{"formula": "CoNi2Si4", "sg": "R-3m", "xc": "r2SCAN", "near-Fermi-level density of states (DOS, window half-width ≈ 0.2 eV) [states/eV per atom]": 0.372, "G_Hill [GPa]": 69.36, "Hill-averaged Young's modulus [GPa]": 183.9, "elastic constant C11 [GPa]": 248.9, "elastic constant C12 [GPa]": 178.4, "elastic constant C13 [GPa]": 97.79}
{"formula": "SbB₄N₅", "sg": "I4̄", "xc": "MS-PBEl", "atomic volume [Å³ per atom]": 7.8}